| Compound | Space group | System | Functional | Surface energy [J/m2] |
|---|---|---|---|---|
| Ba4Si3Br2 | P21/c | (010) surface, ending in Ba over Ba and Ba | r2SCAN+rVV10 | 0.6 |
| Mn2GeC | P63/mmc | (10-10) surface, ending in Ge (out of Mn2Ge) over 2 Mn (out of Mn2Ge) and 2 C | DFT (r2SCAN) | 1.4 |